Simulation summary

Compound & Space group & System & Functional & Remark & Result \\
\hline
CaO$_3$Sn & #127 & - & r²SCAN & - & median photon energy hν for optical transitions 9.200 eV \\
Rb2KNb3O9 & P3m1 & at 3 GPa & r²SCAN & - & median photon energy hν for optical transitions 6.449 eV \\
CO2 & Cmce & - & rev-vdW-DF2 & - & median photon energy hν for optical transitions 8.947 eV \\
Cl$_6$PtRa & #166 & (0001) in-plane biaxial strain of +1.5%, no out-of-plane cell relaxation & PBEsol & - & median photon energy hν for optical transitions 5.764 eV; strain energy 0.977 meV atom⁻¹; mean in-plane stress σ$_∥$ (positive = tensile) 0.545 GPa \\
ε-Bi$_2$O$_3$ & - & -1% uniaxial deformation along [100] & PBEsol & - & median photon energy hν for optical transitions 5.653 eV; strain energy 0.202 meV atom⁻¹; tension-positive uniaxial stress -0.227 GPa \\
roquesite (CuInS$_2$) & - & +3% uniaxial deformation along [100] & r²SCAN & - & median photon energy hν for optical transitions 4.210 eV \\
HfSn4S4Se6 & P3m1 & - & rev-vdW-DF2 & - & median photon energy hν for optical transitions 3.779 eV \\
pyrochlore Bi$_2$O$_7$Sn$_2$ & #227 & - & PBEsol & - & median photon energy hν for optical transitions 5.920 eV \\
SSb$_2$Te$_2$ & #10 & - & r²SCAN+D3(BJ) & - & median photon energy hν for optical transitions 1.845 eV \\
Ba$_4$LiO$_{12}$Ta$_3$ & #229 & - & PBEsol & - & median photon energy hν for optical transitions 7.865 eV; Poisson's ratio (Voigt–Reuss–Hill average) 0.236; speed of sound (longitudinal, polycrystalline) 5.706 km/s; v$_t$ (polycrystal) 3.355 km/s; elastic-constant Debye temperature T$_D$ 463.4 K \\
Al$_2$As$_3$Ga$_2$N & #115 & (001) in-plane biaxial strain of +2.25%, no out-of-plane cell relaxation & PBEsol & - & median photon energy hν for optical transitions 3.939 eV; strain energy 11.19 meV atom⁻¹; mean in-plane stress σ$_∥$ (positive = tensile) 3.932 GPa \\
α-CO & - & -3.6% uniaxial deformation along [001] & GAM & - & median photon energy hν for optical transitions 10.31 eV \\
cubic inverse perovskite Ca$_3$GeO & - & - & mTASK & doubtful & median photon energy hν for optical transitions 3.679 eV \\
CuLi$_2$S$_4$Sb & #7 & -2% isotropic strain within the (001) plane & Hartree-Fock & - & median photon energy hν for optical transitions 14.14 eV \\
Rb2SnH5F & I4mm & +1.5% uniaxial strain along [100] & HSE06+BSE & - & median photon energy hν for optical transitions 6.266 eV \\
InLuS$_3$ & #36 & same cell size and shape as ScInS$_3$ & rev-vdW-DF2 & - & median photon energy hν for optical transitions 5.241 eV \\
CaHfPb2O6 & F-43m & - & OFR2 & - & median photon energy hν for optical transitions 6.156 eV \\
Cl$_6$IRb & #166 & - & r²SCAN & doubtful: two programs disagree under PBEsol & median photon energy hν for optical transitions 4.354 eV \\
CaNb$_2$O$_8$Zr & #119 & applied [110]–[001] shear of +1.5% & r²SCAN & - & median photon energy hν for optical transitions 8.085 eV; strain energy 0.222 meV atom⁻¹; shear stress σ$_s$ 0.348 GPa \\
Y3GaO6 & Cmc21 & at 10 GPa & PBEsol & - & median photon energy hν for optical transitions 9.353 eV \\
Bi$_2$S$_3$ & #11 & same cell size and shape as Bi$_2$Se$_3$ & optPBE-vdW & - & median photon energy hν for optical transitions 3.286 eV \\
Pb3ZnSe4 & P-43m & - & r²SCAN & - & median photon energy hν for optical transitions 4.138 eV \\
AsCa$_2$Cs$_2$P & #99 & - & HSE06+BSE & - & median photon energy hν for optical transitions 4.208 eV \\
Zn8SeTe7 & Pmm2 & +2.4% shear strain between [100] and [001] & r²SCAN & - & median photon energy hν for optical transitions 4.944 eV; strain energy 1.638 meV atom⁻¹; shear stress σ$_s$ 0.799 GPa \\
LiNaRaSe$_4$Sn & #82 & - & r²SCAN & - & median photon energy hν for optical transitions 5.733 eV \\
HIrS$_2$ & #31 & - & G0W0+BSE & - & median photon energy hν for optical transitions 2.597 eV \\
O$_8$PbSn$_3$ & #6 & +1% isotropic strain within the (001) plane & LDA & - & median photon energy hν for optical transitions 5.943 eV \\
β-Br$_3$CsSn & - & same cell size and shape as CsPbBr$_3$ & HSE06 & - & median photon energy hν for optical transitions 5.202 eV \\
HfLaO$_6$Sb & #149 & -1% isotropic strain within the (11$\bar{2}$0) plane & r²SCAN & - & median photon energy hν for optical transitions 9.504 eV; strain energy 2.120 meV atom⁻¹; mean in-plane stress σ$_∥$ (positive = tensile) -2.035 GPa \\
Ag$_2$Cl$_3$Li & #69 & - & HSE06 & - & median photon energy hν for optical transitions 9.867 eV \\
lithium aluminum selenide (LiAlSe₂) & Aem2, No. 39 & - & TASK & - & median photon energy hν for optical transitions 8.110 eV \\
Bi$_2$Ge$_2$S$_5$ & #164 & (0001) in-plane biaxial strain of +2.4%, no out-of-plane cell relaxation & rev-vdW-DF2 & - & median photon energy hν for optical transitions 2.667 eV; strain energy 9.451 meV atom⁻¹; mean in-plane stress σ$_∥$ (positive = tensile) 2.720 GPa \\